C2RhTi3 (space group P63/mmc); r2SCAN meta-GGA; theoretical density 6.32 g/cc; formation energy ΔE_cp relative to the most competing phases 50 meV per atom; cohesive energy 6.68 eV/atom; DOS at the Fermi level 0.31 per eV per atom
Mn2O5Y (space group Pbam), temperature: 100; r²SCAN+U; four-phonon contribution to the total scattering rate of heat-carrying phonons at 100 K (BTE, r2SCAN+U) 0.60 %; phonon mean free path at 50% cumulative lattice thermal conductivity at 100 K (BTE, r2SCAN+U) 567.7 nm
Mg4Te3Se (space group Pmm2), temperature: 300; r²SCAN+rVV10; κ_L along the highest-κ direction at 300 K (r2SCAN, BTE) 10.98 W m-1 K-1; r2SCAN-BTE orientationally averaged lattice thermal conductivity at 300 K in the isotopically pure limit 10.41 W m-1 K-1; fractional four-phonon contribution to the inverse lifetime of heat-carrying phonons at 300 K from Boltzmann transport theory at the r2SCAN level 15.0 %; phonon MFP at 50% of cumulative κ_L at 300 K from the Boltzmann transport equation with r2SCAN 110.9 nm; phononic thermal conductivity κ_ph parallel to the crystallographic a axis at 300 K from the BTE at the r2SCAN level 10.98 W m-1 K-1; component of the lattice thermal conductivity tensor along b at 300 K (DFT-r2SCAN, BTE) 9.38 W m-1 K-1
Au2O3 (space group Fdd2); r2SCAN meta-GGA; bulk modulus B_0 104 GPa
GaAlSb2 (space group R3m), (01-15) surface; r²SCAN+rVV10 (remark: may be polar); surface energy 0.90 J/m^2
PS5Sc7 (space group Cmcm); DFT-LDA; net magnetic moment μ 0.00 μ_B/atom
BiTeTi3 (space group P4/nmm); r2SCAN meta-GGA; theoretical density 6.85 g/cc; formation energy ΔE_cp relative to the most competing phases 111 meV per atom; cohesive energy 4.10 eV/atom; DOS at the Fermi level 0.69 per eV per atom
O6SiSrTe (space group P312); r2SCAN meta-GGA; shear modulus 64 GPa; Young's modulus E 163 GPa